DFT-r2SCAN gives the Cu_Mo-O_i pair in cubic Mo (No. 229) (pair at 1.96 Å in a cell of 108 lattice sites, no bridging host atoms, 5 Mo in the first shell of O) a V_rel(pair) − ΣV_rel(isolated defects) of -2.1 Å³, a maximum displacement d_max of the host atoms of 0.27 Å, a q_Bader(Cu) of -0.22 e, a closest Cu-Mo contact of 2.55 Å, a Cu off-site displacement of 0.51 Å and a q_Bader(O) of -1.25 e. DFT-HSE06 predicts that a nearest-neighbor Ga_Hf–Hᵢ pair in ordered Hf₀.₅Zr₀.₅O₂ (No. 7) (polar orthorhombic phase, Hf and Zr in alternate (001) planes, charge +1, spin 1/2, about C1 symmetry, nucleus: Hf with 7 O at 2.02 to 2.23 Å, 2.02 Å from the atom with the most spin) (remark: a lower, rearranged state exists) has an integrated spin magnetization in the atom's Voronoi volume of -0.018 electrons, a spin-up minus spin-down s occupation in the atom's PAW sphere of -0.001 electrons, a net p-electron spin within the atom's projector augmented-wave sphere of -0.001 electrons and a d-orbital spin population in the atom's PAW sphere of -0.018 electrons. DFT-HSE06 predicts that the Se_O defect in rutile GeO₂ (No. 136) (remark: this charge state isn't settled) has a d_min(Se–O), q = +4 of 1.75 Å, a displacement of Se from the lattice site in charge state +4 of 1.24 Å, a d_min(Se–Ge), q = +1 of 2.21 Å, a displacement of Se from the lattice site in charge state +1 of 0.29 Å, a d_min(Se–Ge), q = 0 of 2.19 Å and a displacement of Se from the lattice site in charge state 0 of 0.48 Å. rev-vdW-DF2//r2SCAN+rVV10 predicts that the etch step *Al + *OH + HCl(g) → *Al-Cl + H2O(g) (HCl turning OH into H2O) on (0001)-oriented AlN whose top aluminum layer is 75% OH-capped and 25% H₂O-capped (simulation cell of 1.00 nm²) (remark: not checked against measurements; a higher saddle may lie on the way; other bonds change too; the polar slab has an unscreened field; the saddle covers only a later part of the step; the saddle may be that of another motion; the surface is metastable, as it has a lower form) has an Ea from the start of the path of 0.49 eV and a transition-state energy relative to the separated reactants of -0.32 eV. ωB97M-V//r2SCAN+rVV10 predicts that the etch step F2(g) → F (on 1 O) + F (on 1 W) (F2 breaking its F-F bond) on clean m-WO₃(001) (surface area of 1.08 nm² per cell) (remark: not checked against measurements; a lower path may exist) has an activation energy Ea, referenced to the adsorbed state of 0.80 eV, a transition-state energy relative to the separated reactants of 0.61 eV, a reverse barrier of 1.91 eV and an overall energy barrier (largest energy rise from any state to any later state) of 0.80 eV. r2SCAN+rVV10 gives a single S adatom on Re(0001) a shortest distance to an Re atom at the transition state of the lowest-barrier hop of 2.31 Å, a height above the topmost atom of the clean surface at the saddle point of the lowest-barrier hop of 1.86 Å, a Bader charge at the saddle point of the lowest-barrier hop of -0.68 e and an absolute Hirshfeld spin moment of the adatom at the saddle point of the easiest hop of 0.00 Bohr magnetons. PBEsol ΔSCF on r2SCAN+rVV10 geometries predicts that a surface Hf atom (bonded to 6 O, and to Cl of the adsorbate; 3.1 Å below the adsorbate-free surface's top heavy atom) beside intact adsorbed SnCl4 on amorphous HfO₂ surface at a coverage of 6.7 OH per nm² (adsorbed at an areal density of 0.84/nm²) (remark: its lab check passed, but had no case like this; one small patch, and a learned potential made the glass; less sure for a transition metal in a compound) has a hafnium 4f7/2 core-electron binding energy shift (ΔCEBE) from the same level in the substrate of 0.51 eV. DFT-PBEsol predicts that an ordered alloy formed by replacing 1 out of every 16 W atoms with Cd in W (No. 229) (charge-neutral W₁₅Cd cell with Pm-3m symmetry, uniaxial tensile loading along [100], all other stress components relaxed to zero) has a true stress σ at a tensile strain of 1% of 3.45 GPa, a true stress σ at a tensile strain of 2.5% of 8.16 GPa, a true stress σ at a tensile strain of 5% of 14.7 GPa, a true stress σ at a tensile strain of 7.5% of 19.3 GPa, a true stress σ at a tensile strain of 10% of 21.4 GPa and a true stress σ at a tensile strain of 12.5% of 21.9 GPa. LAK on r2SCAN geometries predicts that a Ga atom (bonded to 4 O at 1.81 to 1.87 Å) (the 3rd highest in coupling of 3 such) in amorphous gallium zinc oxide with an atomic Ga:Zn ratio of 1:5 (pristine structure from quench run 6) (remark: such values missed their lab check; a learned potential made the glass) has a gallium-71 quadrupolar coupling C_Q of -15.1 MHz. PBEsol on rescaled r2SCAN geometries predicts that the Si-O pair (Si on Al's site and O off-centre on a vacant Ni site) in NiAl (Pm-3m) (CsCl type structure, 108-site supercell) (remark: not checked against measurements; may include binding to the vacancy beside O) has a binding energy of the lowest-energy configuration found (positive = attractive) of 0.053 eV. DFT-HSE06 gives a-In-Ge-O (In:Ge = 5:1) containing an H_i defect (EF = E_CBM, μ = ½E(H₂)) (remark: a learned potential made the glass; not checked against measurements) a root-mean-square deviation of the formation energy from its site average, charge +1 of 0.29 eV and a formation energy standard deviation across sites (charge -1, -1 state restricted to the hydride) of 0.25 eV. DFT-r2SCAN gives Ti-site vanadium paired with the Ti vacancy in rock-salt TiN (lowest-energy structure on the migration pathway) (remark: a rival form or path lies close; not checked against measurements) a relaxation volume of -4.0 Å³. rev-vdW-DF2 gives the band of the antisymmetric C-H stretch of CH2 bonded to two C (mixed with the antisymmetric C-H stretch of CH2 bonded to C and Si; one mode per cell) at the reacting site before the step O-H* + O-Si(nPr)Cl2* → (O)2Si(nPr)Cl* + HCl (earlier: Si(nPr)Cl3 binds at O-H and loses Cl as HCl) on OH-terminated amorphous SiO₂ (4.1 OH nm⁻²) (in-plane cell area of 1.5 nm²) (remark: such values missed their lab check in r2SCAN+rVV10; one small patch, and a learned potential made the glass) a harmonic frequency ω of 2977 1/cm. transition-state theory with Eckart tunneling on ωB97M-V//ωB97X-D3(BJ) predicts that the gas-phase insertion AlF3 + SiHCl → Al(SiHClF)F2 (remark: this method missed its lab check on rates; in ωB97M-V at 300 °C it's limited by collisions, so only an upper bound; overstated, as the saddle lies below the reactants; may be far slower at low pressure) has a common logarithm of the limiting high-pressure reaction probability per collision at 100 °C of 0.0, a common logarithm of the limiting high-pressure reaction probability per collision at 200 °C of 0.0, a common logarithm of the limiting high-pressure reaction probability per collision at 300 °C of 0.0 and a common logarithm of the limiting high-pressure reaction probability per collision at 400 °C of -0.1. ωB97M-V//ωB97X-D3(BJ) gives the gas-phase reaction Ru(C2H5)Cp(CO)2 + C6H5OH → Ru(OC6H5)Cp(CO)2 + C2H6 (second reactant: a molecular model of a phenolic hydroxyl; surface modeled: an oxidised carbon mask, or a resist) (remark: not checked against measurements) an enthalpy of the singlet transition state for step 1 of 2 relative to the separated reactants at 298 K of 133.6 kJ mol⁻¹. transition-state theory on r2SCAN+rVV10 predicts that the reaction Nb-O + H2S → Nb-SH + H-O of one molecule with one Nb-O bond in a-Nb₂O₅ (for one 3.39 Å Nb–O bond chosen for its low-energy transition state, attacked Nb coordinated by 5 O, leaving O by 2 Nb, Nb–O–Nb angles 113° and 134° to that bond) (remark: not checked against measurements; a learned potential made the glass; other bonds change too; may be several orders of magnitude too high; the search is unsure in glasses with a metal; rough, as the saddle's unstable mode wasn't resolved; the attacked bond doesn't fully break; a higher saddle may lie on the way; no tunnelling or back reaction) has a decadic logarithm of the rate coefficient in s⁻¹ for a molecule in the site neighbouring the bond at 25 °C of 9.8. PBE0-D3(BJ)//ωB97X-D3(BJ) gives the protonolysis reaction Si(OCH₃)₄(g) + HCOOH(g) → Si(OCH₃)₃(OCHO)(g) + CH₃OH(g) a heat of reaction ΔH at 298 K of 15.8 kJ mol⁻¹. PBEsol + non-self-consistent spin-orbit coupling on rescaled r2SCAN geometries predicts that a free-standing 0.65 nm thick (0001) film of Os (P63/mmc) (3 atomic layers, with 7.7 F atoms/nm² adsorbed in an ordered layer on the top face, 300 K, current along [11-20]) (remark: not checked against measurements) has a G_ball/W (ΔEF = -0.2 eV) of 8.21 G₀/nm, a G_ball/W (ΔEF = -0.1 eV) of 7.82 G₀/nm, a G_ball/W (ΔEF = +0.1 eV) of 8.46 G₀/nm and a G_ball/W (ΔEF = +0.2 eV) of 8.97 G₀/nm. optB88-vdW//rev-vdW-DF2 predicts that the reaction TiCp2* + H* → Ti(Cp)* + CpH* on Si-terminated C49-TiSi2(021) (axes a < c < b) (remark: this method puts whole depositions too far uphill; the surface itself rearranges) has a reaction energy relative to isolated adsorbed species, without coadsorbate interactions of -0.60 eV. PBE0-D3(BJ)//ωB97X-D3(BJ) predicts that the gas-phase protolysis VCl4 + H2O2 → V(OOH)Cl3 + HCl (remark: the same calculation in ωB97M-V missed its lab check on activation energies) has an enthalpy of the doublet transition state relative to the separated reactants at 298 K of 15.3 kJ mol⁻¹. optB88-vdW//rev-vdW-DF2 predicts that dissociation of adsorbed AlH(CH₃O) into Al(CH₃O)* and H* on Al-terminated ZrAl₃(110) (D0₂₃ structure) (remark: the same calculation in rev-vdW-DF2 missed its lab check) has an Ea from the adsorbed reactant of 0.62 eV. HSE06 ΔSCF on r2SCAN+rVV10 geometries gives a Cl atom (bonded to Si; accepting an H bond from O) of intact adsorbed SiHCl3 on hydroxylated wz-ZnO(0001) (5.6 μ-OH nm⁻²) (adsorbed at an areal density of 0.92/nm²) (remark: not checked against measurements; the slab has an unscreened polarization field; at best metastable, as a reacted form is lower; a bond of the surface opens) a Cl 2p3/2 XPS chemical shift referenced to the Cl atom bonded to Si in the free SiHCl₃ molecule of -4.44 eV. DFT-r2SCAN predicts that an additional atom of molybdenum in hexagonal NbB₂ (No. 191) (B-site kick-out, with the displaced B kept in the cell) has a Mo magnetic moment of 0 Bohr magnetons, a relaxation volume of 26.7 Å³ and a closest Mo-B contact of 2.02 Å. LDA on r2SCAN+rVV10 geometries predicts that (0001)-oriented wurtzite Al₀.₈₆B₀.₁₄N between short-circuited titanium-terminated TiN(111) electrodes (single-domain film of 8 cation layers, zigzag-chain ordering of the minority cation, NaCl-type TiN coherently strained to the film) (remark: not checked against measurements; an interface reacted) has a through-thickness electric field in the film (positive along P, negative against it) of 2.2 MV/cm. HSE06 ΔSCF on r2SCAN+rVV10 geometries predicts that a surface Ti atom (bonded to 5 O, and to N of the adsorbate; 0.8 Å below the adsorbate-free surface's top heavy atom) beside intact adsorbed NF3 on bare anatase TiO2(101) (coverage 0.86 per nm²) (remark: its lab check passed, but had no case like this; its calibration, in a metal, may not carry over; at best metastable, as a reacted form is lower; less sure for a transition metal in a compound) has a Ti 2p3/2 binding energy (referenced to the vacuum level of the adsorbate-free surface, calibrated to one measured line) of 463.57 eV. DFT-r2SCAN predicts that the nearest metal to an H on metal at an O vacancy holding one H (charge +1) in amorphous In₂O₃ (remark: such values missed their lab check, which had only other elements; a learned potential made the glass; some sites include a lasting rearrangement of the glass) has a mean magnitude of the ¹¹⁵In quadrupolar coupling constant C_Q over 21 sites where that atom is In of 195 MHz, a lowest absolute value of C_Q(¹¹⁵In) across 21 sites occupied by indium of 62 MHz, a maximum magnitude of the ¹¹⁵In quadrupolar coupling constant C_Q over 21 In sites of 330 MHz, a standard deviation (1σ) of the magnitude of the ¹¹⁵In quadrupolar coupling constant C_Q over 21 In sites of 77 MHz, an average absolute quadrupolar coupling constant C_Q of In-115, 8 sites bonded to 4 O and 1 H of 205 MHz and an average absolute quadrupolar coupling constant C_Q of In-115, 13 sites bonded to 5 O and 1 H of 189 MHz. r2SCAN with semicore states gives an O atom (bonded to 3 Ga at 1.86 to 1.96 Å) in a-InGaZnO (In:Ga:Zn = 1:4:1) (pristine structure from quench run 3) (remark: such values missed their lab check; a learned potential made the glass) a ¹⁷O quadrupole coupling constant (C_Q) of 4.50 MHz. r2SCAN on r2SCAN+rVV10 geometries predicts that the reaction Sn-O + CH3OH → Sn-OCH3 + H-O of one molecule with one Sn-O bond in a-SnO₂ (one bond selected for low product energy, r = 2.09 Å, CN(attacked Sn) = 6 O, CN(leaving O) = 3 Sn, angles to the bond at the leaving atom 106° and 124°) (remark: not checked against measurements; a learned potential made the glass; other bonds change too; the search is unsure in glasses with a metal) has an insertion energy of the intact molecule from the gas phase to a site beside the bond in the empty glass of 1.00 eV. binary-encounter-Bethe (BEB) theory on G0W0 levels//ωB97X-D3(BJ) predicts that gaseous MoCp2Me (name: bis(cyclopentadienyl)(methyl)molybdenum) (remark: not checked against measurements) has an electron-impact ionization rate constant (Maxwellian EEDF, Te = 2 eV) of 3.2e-15 m³/s, an electron-impact ionization rate constant (Maxwellian EEDF, Te = 3 eV) of 1.6e-14 m³/s, an electron-impact ionization rate constant (Maxwellian EEDF, Te = 5 eV) of 7.1e-14 m³/s and an electron-impact ionization rate constant (Maxwellian EEDF, Te = 10 eV) of 2.9e-13 m³/s. optB88-vdW on rev-vdW-DF2 geometries predicts that an ordered monolayer of the phosphonic acid C11H26NO3P (R-PO(OH)2 → RPO3H* + ½ H2, R = 11-aminoundecyl) on bare Cu(100) (5.26 molecules per nm², 2 per cell) (remark: not checked against measurements; a proton has passed between the heads, so the equation gives their average form) has an energy change per molecule on reaction of the gas with the uncoated surface (negative if energy is released) of -3.21 eV. PBEsol ΔSCF on HSE06 geometries gives a Si atom (bonded to 1 H at 1.48 Å, 2 O at 1.62 to 1.63 Å and 1 Si at 2.38 Å; bonded to the added H; 0.2 Å into the amorphous SiO2 from the Si/SiO2 interface at the channel's upper face) at interstitial H (charge 0; spin moment 1 μB; 1.3 Å into the amorphous SiO2 from the Si/SiO2 interface at the channel's upper face) in a stack of ZrO₂/SiO₂ on a (001)-oriented silicon substrate (remark: atoms' shifts narrowly missed their lab check; one small model of the interface; the frozen core made Si's shifts 12% too large in test molecules; includes this model's interface dipole) an initial-state component of the Si 2p binding-energy shift, referenced to the average peak position inside the pristine silicon of 0.78 eV and a final-state component of the Si 2p CLS (vs. defect-free Si interior average) of 0.94 eV. DFT-HSE06 predicts that an In vacancy with added 3 H near the interface of amorphous HfO2 on amorphous In2O3 (3.0 Å into the amorphous In2O3 from interface 1) (remark: one site in one model) has a net spin magnetic moment in charge state +4 of 0.00 Bohr magnetons.